According to GGA-PBEsol, Ge2Si [F222] (-1% in-plane biaxial strain, (110)-oriented (pseudocubic {100})) has an a-axis lattice constant of 5.551 angstrom, a lattice constant b of 5.643 angstrom and a c-axis lattice parameter of 16.58 angstrom.
According to GGA-PBEsol, MoCrC2 [P-3m1] has an a-axis lattice constant of 2.805 angstrom, a c-axis lattice parameter of 5.431 angstrom, a theoretical density of 7.719 g cm⁻³, an avg. NN distance r_NN of 2.083 angstrom and a minimum nearest-neighbour distance of 2.052 angstrom.
According to GGA-PBEsol, GaAlAsSb [P3m1] has an a-axis lattice constant of 4.175 angstrom, a c-axis lattice parameter of 6.882 angstrom, a theoretical density of 4.688 g cm⁻³, an avg. NN distance r_NN of 2.521 angstrom and a minimum nearest-neighbour distance of 2.473 angstrom.
According to GGA-PBEsol, BaHgPb [C2/m] has an a-axis lattice constant of 12.00 angstrom, a lattice constant b of 5.246 angstrom, a c-axis lattice parameter of 8.412 angstrom and an angle between the a and c axes of the conventional cell of 133.7 deg.
At the GGA-PBEsol level, ordered Hf0.5Ti0.5GeSi [C2] shows an a-axis lattice constant of 4.995 angstrom, a lattice constant b of 8.541 angstrom, a c-axis lattice parameter of 5.066 angstrom, a theoretical density of 7.550 g cm⁻³, an avg. NN distance r_NN of 2.621 angstrom and an angle between the a and c axes of the conventional cell of 119.5 deg.
At the r2SCAN meta-GGA level, a Si_{Ga} center in ordered Ga0.5Al0.5P0.5As0.5 [R3m] (1 in every 7 substituted) shows an a-axis lattice constant of 3.920 angstrom, a c-axis lattice parameter of 19.29 angstrom, an average nearest-neighbor distance at the 4-coordinate dopant site of 2.348 angstrom and a change in average atomic volume of -0.767 %.
At the GGA-PBE level, a two-dimensional (2D) nanosheet of ordered Zr0.5Ti0.5SeTe shows an a-axis lattice constant of 3.775 angstrom, a lattice constant b of 6.546 angstrom and a geometric thickness (center to center of the outermost atoms) of 3.366 angstrom.
According to DFT-LDA, Cl substituting for O in CsAlO2 [Fd-3m] (1 in 16) has an a-axis lattice constant of 8.184 angstrom, an average nearest-neighbor distance at the 2-coordinate dopant site of 2.314 angstrom and a change in average atomic volume of 4.698 %.